Calculated properties

With DFT (r2SCAN), we obtain for Hf3MoB4 [Pm] an interband ε2 (3 eV) of 15 and an interband ε2 (5 eV) of 10.

Calculations on Pd₂Au₂Zn₇ [C2/m] with DFT (r2SCAN) yield an interband ε2 (3 eV) of 9.7 and an interband ε2 (5 eV) of 4.9.

With DFT (r2SCAN), we obtain for Ti2Fe3 [I4/mmm] an interband ε2 (0.5 eV) of 54, an interband ε2 (0.75 eV) of 43, an interband ε2 (1 eV) of 33, an interband ε2 (1.25 eV) of 31, an interband ε2 (1.5 eV) of 27 and an interband ε2 (2 eV) of 20.

With DFT (r2SCAN), we obtain for La₃Cu₄Si₄ [Immm] an interband ε2 (0.5 eV) of 42, an interband ε2 (0.75 eV) of 38, an interband ε2 (1 eV) of 25, an interband ε2 (1.25 eV) of 20, an interband ε2 (1.5 eV) of 17 and an interband ε2 (2 eV) of 14.

With DFT (r2SCAN), we obtain for Lu₄PdGa₁₂ [Im3̄m] an interband ε2 (3 eV) of 18 and an interband ε2 (5 eV) of 7.8.

Calculations on Sr₄CuTi₃O₁₂ [Im3̄m] with DFT (r2SCAN) yield an interband ε2 (3 eV) of 0.47 and an interband ε2 (5 eV) of 4.6.

Calculations on Ni₃Ga₇ [Im3̄m] with DFT (r2SCAN) yield an interband ε2 (0.5 eV) of 35, an interband ε2 (0.75 eV) of 33, an interband ε2 (1 eV) of 39, an interband ε2 (1.25 eV) of 33, an interband ε2 (1.5 eV) of 29 and an interband ε2 (2 eV) of 29.

With DFT (r2SCAN), we obtain for LiDyGe [P6̄2m] an interband ε2 (0.5 eV) of 14, an interband ε2 (0.75 eV) of 8.7, an interband ε2 (1 eV) of 10, an interband ε2 (1.25 eV) of 13, an interband ε2 (1.5 eV) of 16 and an interband ε2 (2 eV) of 22.

Calculations on La₂YPdPt₂Sn₃ [Amm2] with DFT (r2SCAN) yield an interband ε2 (3 eV) of 13 and an interband ε2 (5 eV) of 8.7.

Calculations on YTe₂ [Immm] with r2SCAN+rVV10 yield an interband ε2 (0.5 eV) of 12, an interband ε2 (0.75 eV) of 8.6, an interband ε2 (1 eV) of 8.5, an interband ε2 (1.25 eV) of 5.2, an interband ε2 (1.5 eV) of 4.6 and an interband ε2 (2 eV) of 3.0.

Calculations on BaAg₂ [P6/mmm] with DFT (r2SCAN) yield an interband ε2 (0.5 eV) of 24, an interband ε2 (0.75 eV) of 26, an interband ε2 (1 eV) of 16, an interband ε2 (1.25 eV) of 17, an interband ε2 (1.5 eV) of 23 and an interband ε2 (2 eV) of 11.

Calculations on Y₂CuS₄ [P2₁/m] with DFT (r2SCAN) yield an interband ε2 (3 eV) of 3.9 and an interband ε2 (5 eV) of 9.0.

Calculations on Y₂NiAuGa₄ [Amm2] with DFT (r2SCAN) yield an interband ε2 (0.5 eV) of 27, an interband ε2 (0.75 eV) of 27, an interband ε2 (1 eV) of 21, an interband ε2 (1.25 eV) of 36, an interband ε2 (1.5 eV) of 32 and an interband ε2 (2 eV) of 22.

Calculations on YRhBC [P4/nmm] with DFT (r2SCAN) yield an interband ε2 (3 eV) of 10 and an interband ε2 (5 eV) of 5.6.

With DFT (r2SCAN), we obtain for Nb₃Co₅ [Cmmm] an interband ε2 (3 eV) of 27 and an interband ε2 (5 eV) of 11.

Calculations on LaNiAl₅ [P4/mmm] with DFT (r2SCAN) yield an interband ε2 (3 eV) of 18 and an interband ε2 (5 eV) of 6.8.

Calculations on Ca₃Cu₉Al₂ [Immm] with DFT (r2SCAN) yield an interband ε2 (0.5 eV) of 98, an interband ε2 (0.75 eV) of 50, an interband ε2 (1 eV) of 29, an interband ε2 (1.25 eV) of 19, an interband ε2 (1.5 eV) of 12 and an interband ε2 (2 eV) of 8.6.

Calculations on HoIrIn [P6̄2m] with DFT (r2SCAN) yield an interband ε2 (3 eV) of 17 and an interband ε2 (5 eV) of 8.2.

With DFT (r2SCAN), we obtain for BaPtZn₄ [Pmma] an interband ε2 (3 eV) of 8.0 and an interband ε2 (5 eV) of 5.7.

Calculations on Co₂PtSe₆ [C2/m] with r2SCAN+rVV10 yield an interband ε2 (3 eV) of 11 and an interband ε2 (5 eV) of 5.1.

With DFT (r2SCAN), we obtain for Sr₂Ag₅Al₅ [Amm2] an interband ε2 (3 eV) of 13 and an interband ε2 (5 eV) of 4.1.

With DFT (r2SCAN), we obtain for SrPdCuSi₂ [I4̄m2] an interband ε2 (0.5 eV) of 38, an interband ε2 (0.75 eV) of 24, an interband ε2 (1 eV) of 16, an interband ε2 (1.25 eV) of 14, an interband ε2 (1.5 eV) of 11 and an interband ε2 (2 eV) of 7.9.

Calculations on BaMgZn₃ [P4₂/mmc] with DFT (r2SCAN) yield an interband ε2 (3 eV) of 8.1 and an interband ε2 (5 eV) of 3.6.

Calculations on Ta₃Sn [P4/mmm] with DFT (r2SCAN) yield an interband ε2 (0.5 eV) of 28, an interband ε2 (0.75 eV) of 35, an interband ε2 (1 eV) of 42, an interband ε2 (1.25 eV) of 34, an interband ε2 (1.5 eV) of 30 and an interband ε2 (2 eV) of 23.